Calculated properties

crystal  symmetry  functional  result
monoclinic HfP6Sc5  C2/m, no. 12  DFT (r2SCAN)  hafnium electric field gradient (Vzz) 0.22 ×10²¹ V/m²; Hf-site field-gradient asymmetry parameter 0.99; magnitude of e²qQ/h at the Hf site 17.9 MHz; highest nuclear quadrupole resonance frequency of hafnium 3.44 MHz
monoclinic I4In2KTl  P2/m, no. 10  hybrid DFT (HSE06)  calculated VBM–CBM gap 2.25 eV